Q: What does r²SCAN+SOC give for vanadium at the W position (next to 8 W) in Ta4W5 in I4/mmm, No. 139 (1 out of 15)?
A: The substitution energy is 0.27 eV.

Q: What does MACE-MPA-0 (machine-learned potential) give for Sc at the Ga position in wolframite-type GaTaO4 in P2/c, No. 13 (1 out of 4)?
A: The substitution energy is -4.50 eV.